First-principles data

polar orthorhombic (Pca21) Hf$_{0.5}$Zr$_{0.5}$O$_{2}$ with Eu on 12.5% of the cation sites and compensating vacancies on 3.12% of the O sites, stress-free, one quasi-random Hf14Zr14Eu4O62 cell, single domain, axis 1 the long one and 3 along the polarization as counted from fluorite | DFT-LDA (remark: not checked against measurements) | elastic tensor component C$_{44}$: 70 GPa | elastic tensor component C$_{55}$: 67 GPa | elastic tensor component C$_{66}$: 97 GPa
polar Pca21 ZrO$_{2}$ containing 6.25 Al atoms per 100 cation sites and 1.56 compensating vacancies per 100 O sites (dopants successively filling adjacent cation sheets normal to [001]), stress-free, Zr30Al2O63 cell, single domain, axis 1 the long one and 3 along the polarization as counted from fluorite | HSE (remark: not checked against measurements) | elastic tensor component C$_{44}$: 76 GPa | elastic tensor component C$_{55}$: 58 GPa | elastic tensor component C$_{66}$: 104 GPa
cation-codoped polar orthorhombic HfO$_{2}$ containing Sr (6.25% of cation sites) and W (6.25% of cation sites), stress-free, one quasi-random Hf28Sr2W2O64 cell, single domain, axis 1 the long one and 3 along the polarization as counted from fluorite | GGA-PBEsol (remark: not checked against measurements) | elastic tensor component C$_{44}$: 82 GPa | elastic tensor component C$_{55}$: 78 GPa | elastic tensor component C$_{66}$: 115 GPa
polar orthorhombic (Pca21) Hf0.5Zr0.5O2 with Ba on 3.12% of the cation sites and Ta on 6.25% of the cation sites, stress-free, one quasi-random Zr15Hf14Ta2BaO64 cell, single domain, axis 1 the long one and 3 along the polarization as counted from fluorite | DFT-LDA (remark: not checked against measurements) | elastic tensor component C$_{44}$: 87 GPa | elastic tensor component C$_{55}$: 93 GPa | elastic tensor component C$_{66}$: 128 GPa
polar orthorhombic (Pca21) ZrO2 with La on 6.25% of the cation sites and Cl on 3.12% of the anion sites, stress-free, one quasi-random Zr30La2O62Cl2 cell, single domain, axis 1 the long one and 3 along the polarization as counted from fluorite | r2SCAN+rVV10 (remark: not checked against measurements) | elastic tensor component C$_{44}$: 80 GPa | elastic tensor component C$_{55}$: 82 GPa | elastic tensor component C$_{66}$: 108 GPa
HfO$_{2}$ (polar orthorhombic, No. 29) doped with La on 3.12% of cation sites and H on 1.56% of anion sites, stress-free, one quasi-random Hf31LaO63H cell, single domain, axis 1 the long one and 3 along the polarization as counted from fluorite | HSE (remark: not checked against measurements) | elastic tensor component C$_{44}$: 98 GPa | elastic tensor component C$_{55}$: 87 GPa | elastic tensor component C$_{66}$: 129 GPa
polar orthorhombic (Pca21) HfO2 with Al on 3.12% of the cation sites, Sc on 3.12% of the cation sites and compensating vacancies on 1.56% of the O sites, stress-free, one quasi-random Hf30AlScO63 cell, single domain, axis 1 the long one and 3 along the polarization as counted from fluorite | GGA-PBEsol (remark: not checked against measurements) | elastic tensor component C$_{44}$: 86 GPa | elastic tensor component C$_{55}$: 79 GPa | elastic tensor component C$_{66}$: 123 GPa
Gd,Ti-codoped polar orthorhombic (Pca2_1) Hf$_{0.5}$Zr$_{0.5}$O$_{2}$ with Gd on 6.25% and Ti on 3.12% of the cation sites and compensating vacancies on 1.56% of the O sites, stress-free, one quasi-random Zr15Hf14Gd2TiO63 cell, single domain, axis 1 the long one and 3 along the polarization as counted from fluorite | r²SCAN (remark: not checked against measurements) | elastic tensor component C$_{44}$: 80 GPa | elastic tensor component C$_{55}$: 68 GPa | elastic tensor component C$_{66}$: 111 GPa
cation-codoped polar orthorhombic HfO$_{2}$ containing Sc (6.25% of cation sites) and P (6.25% of cation sites), stress-free, one quasi-random Hf28Sc2P2O64 cell, single domain, axis 1 the long one and 3 along the polarization as counted from fluorite | r²SCAN (remark: not checked against measurements) | elastic tensor component C$_{44}$: 74 GPa | elastic tensor component C$_{55}$: 41 GPa | elastic tensor component C$_{66}$: 86 GPa
polar orthorhombic (Pca21) HfO$_{2}$ with Se on 3.12% of the anion sites, stress-free, Hf32O62Se2 cell, single domain, axis 1 the long one and 3 along the polarization as counted from fluorite | r²SCAN (remark: not checked against measurements) | elastic tensor component C$_{44}$: 66 GPa | elastic tensor component C$_{55}$: 87 GPa | elastic tensor component C$_{66}$: 129 GPa
cation-codoped polar orthorhombic ZrO$_{2}$ containing Mg (6.25% of cation sites) and W (6.25% of cation sites), stress-free, one quasi-random Zr28Mg2W2O64 cell, single domain, axis 1 the long one and 3 along the polarization as counted from fluorite | DFT-LDA (remark: not checked against measurements) | elastic tensor component C$_{44}$: 81 GPa | elastic tensor component C$_{55}$: 84 GPa | elastic tensor component C$_{66}$: 117 GPa
cation-codoped polar orthorhombic ZrO$_{2}$ containing Si (3.12% of cation sites) and Sn (3.12% of cation sites), stress-free, one quasi-random Zr30SiSnO64 cell, single domain, axis 1 the long one and 3 along the polarization as counted from fluorite | GGA-PBEsol (remark: not checked against measurements) | elastic tensor component C$_{44}$: 71 GPa | elastic tensor component C$_{55}$: 64 GPa | elastic tensor component C$_{66}$: 96 GPa